Calculated properties

We ran DFT-r2SCAN on LaAg4Zn8 (I4/mmm) and found that its heat of formation is -0.11 eV atom⁻¹.
When hexagonal Ge$_{3}$ZnZr$_{5}$ (P6$_{3}$/mcm) is calculated with DFT-r2SCAN, the heat of formation is -0.76 eV atom⁻¹.
When tetragonal CrNi$_{14}$V (P4/mmm) is calculated with DFT-r2SCAN, the heat of formation is -0.03 eV atom⁻¹.
We ran DFT-r2SCAN on orthorhombic AsNb$_{2}$ (Pnma) and found that its heat of formation is -0.58 eV atom⁻¹.
When monoclinic BiPTe$_{2}$Y$_{4}$ (P2/m) is calculated with r2SCAN+rVV10, the heat of formation is -1.56 eV atom⁻¹.
When Nb-1212 (Cu$_{2}$GdNbO$_{8}$Sr$_{2}$) (I4/mcm) is calculated with DFT-r2SCAN, the heat of formation is -2.60 eV atom⁻¹.
When monoclinic AgNa$_{2}$NpS$_{4}$ (P2/m) is calculated with DFT-r2SCAN, the heat of formation is -1.26 eV atom⁻¹.
We ran r2SCAN+rVV10 on PaBr2Cl (Imm2) and found that its heat of formation is -1.77 eV atom⁻¹.
We ran DFT-r2SCAN on orthorhombic AgLa$_{2}$Zn$_{3}$ (Fmmm) and found that its heat of formation is -0.36 eV atom⁻¹.
We ran DFT-r2SCAN on tetragonal AuMnZr$_{6}$ (I4/mmm) and found that its heat of formation is -0.11 eV atom⁻¹.
When monoclinic CaNa$_{3}$O$_{6}$Tl$_{2}$ (C2/m) is calculated with DFT-r2SCAN, the heat of formation is -1.49 eV atom⁻¹.
When tetragonal CuGa$_{4}$Rh (I4$_{1}$/amd) is calculated with DFT-r2SCAN, the heat of formation is -0.30 eV atom⁻¹.
When monoclinic Br$_{4}$F$_{2}$Rb$_{2}$Ta (C2/m) is calculated with r2SCAN+rVV10, the heat of formation is -2.14 eV atom⁻¹.
We ran r2SCAN+rVV10 on NaPb2LaBr8 (P2/m) and found that its heat of formation is -1.53 eV atom⁻¹.
When C3H3O3N2Br (P21/m) is calculated with r2SCAN+rVV10, the heat of formation is -0.08 eV atom⁻¹.
When orthorhombic In$_{5}$Ni$_{2}$Sr (Immm) is calculated with DFT-r2SCAN, the heat of formation is -0.33 eV atom⁻¹.